tetragonal Nb₂Te (P4/nmm, tetragonal)
functional: r²SCAN, for the best-conducting or the mean polarisation
remark: above a zero of ε1 at 0.55 eV that is too damped to count
lowest plasmon energy for the most conductive or the average polarisation: 19.67 eV

Ca5CuPb3 (P63/mcm)
functional: r²SCAN, for the best-conducting or the mean polarisation
remark: above a zero of ε1 at 0.95 eV that is too damped to count
lowest plasmon energy for the most conductive or the average polarisation: 11.31 eV

tetragonal LiNi₄O₅ (I4/m, tetragonal), wavelength: 633, thickness: 10
functional: r²SCAN+U, for the best-conducting or the mean polarisation
remark: above a zero of ε1 at 0.18 eV that is too damped to count
lowest plasmon energy for the most conductive or the average polarisation: 2.15 eV

Sc2AlN (C2/c)
functional: r²SCAN, for the best-conducting or the mean polarisation
remark: above a zero of ε1 at 2.14 eV that is too damped to count
lowest plasmon energy for the most conductive or the average polarisation: 13.54 eV

orthorhombic Y₄HgTe₃ (Cmmm, orthorhombic)
functional: r²SCAN+rVV10, for the best-conducting or the mean polarisation
remark: above a zero of ε1 at 1.18 eV that is too damped to count
lowest plasmon energy for the most conductive or the average polarisation: 15.19 eV

monoclinic Pd₃B (C2/m, monoclinic)
functional: r²SCAN, for the best-conducting or the mean polarisation
remark: above a zero of ε1 at 3.75 eV that is too damped to count
lowest plasmon energy for the most conductive or the average polarisation: 22.54 eV

trigonal In₂Sb₂Se₅ (P3̄m1, trigonal)
functional: r²SCAN+rVV10, for the best-conducting or the mean polarisation
remark: above a zero of ε1 at 0.22 eV that is too damped to count
lowest plasmon energy for the most conductive or the average polarisation: 15.49 eV

rhombohedral PrNdSb₂ (R3̄m, rhombohedral)
functional: r²SCAN, for the best-conducting or the mean polarisation
remark: above a zero of ε1 at 0.47 eV that is too damped to count
lowest plasmon energy for the most conductive or the average polarisation: 9.77 eV

cubic TbOsGa₃ (Pm3̄m, cubic)
functional: r²SCAN, for the best-conducting or the mean polarisation
remark: above a zero of ε1 at 1.01 eV that is too damped to count
lowest plasmon energy for the most conductive or the average polarisation: 17.04 eV

monoclinic Hf₂Sb₃Te (Cm, monoclinic)
functional: r²SCAN+rVV10, for the best-conducting or the mean polarisation
remark: above a zero of ε1 at 0.67 eV that is too damped to count
lowest plasmon energy for the most conductive or the average polarisation: 17.63 eV

tetragonal Hf₄ZrN₄ (I4/m, tetragonal)
functional: r²SCAN, for the best-conducting or the mean polarisation
remark: above a zero of ε1 at 3.93 eV that is too damped to count
lowest plasmon energy for the most conductive or the average polarisation: 18.89 eV

orthorhombic LaGaBiSb (C222₁, orthorhombic)
functional: r²SCAN, for the best-conducting or the mean polarisation
remark: above a zero of ε1 at 1.87 eV that is too damped to count
lowest plasmon energy for the most conductive or the average polarisation: 13.86 eV

orthorhombic Fe₇Ni₅ (Cmmm, orthorhombic)
functional: r²SCAN, for the best-conducting or the mean polarisation
lowest plasmon energy for the most conductive or the average polarisation: 12.29 eV

tetragonal TaSiAs (P4/nmm, tetragonal)
functional: r²SCAN, for the best-conducting or the mean polarisation
remark: above a zero of ε1 at 0.67 eV that is too damped to count
lowest plasmon energy for the most conductive or the average polarisation: 21.03 eV

orthorhombic TiNb₃C₄ (Cmmm, orthorhombic)
functional: r²SCAN, for the best-conducting or the mean polarisation
remark: above a zero of ε1 at 1.80 eV that is too damped to count
lowest plasmon energy for the most conductive or the average polarisation: 23.44 eV

monoclinic La₃Pt₄In₇ (C2/m, monoclinic)
functional: r²SCAN, for the best-conducting or the mean polarisation
remark: above a zero of ε1 at 4.25 eV that is too damped to count
lowest plasmon energy for the most conductive or the average polarisation: 12.33 eV